r2SCAN meta-GGA run on Ge₂Si₅C₅Sn₂ in R3m, neutral Ge antisite on the Sn site (Ge(Sn)) (site 1 of 2), 42-atom supercell finished: density of states within about 0.4 eV of the Fermi level = 0.122 states/eV per atom